Simulation summary

Crystal  Symmetry  Case  Functional  Result
Ba3InN  C2/m  -  DFT-r2SCAN  total magnetic moment per atom 0.0 Bohr magnetons per atom
PbBi2Se4  R-3m, no. 166  -  r²SCAN+rVV10  atomic volume 29 A^3/atom
Pd7Cu  Fm-3m, no. 225  -  DFT-r2SCAN  modulus of rigidity 58 GPa; Young's modulus E 157 GPa
La3AgSnSe7  P63, no. 173  -  DFT-HSE06  calculated Eg (direct) 2.33 eV
Ba2MgB6O12  R-3  -  r²SCAN+rVV10  bulk modulus B0 74 GPa
Sb4O4Se3  Amm2, no. 38  -  DFT-r2SCAN  formation energy -0.7 eV/atom
LuYO2(O2)  Cm, no. 8  -  DFT-HSE06  calculated Eg (direct) 5.94 eV
Ca4Rh7Sb6  Im-3m  (110) surface  RPA, on RPBE's structures  CO adsorption energy (RPA) -2.05 eV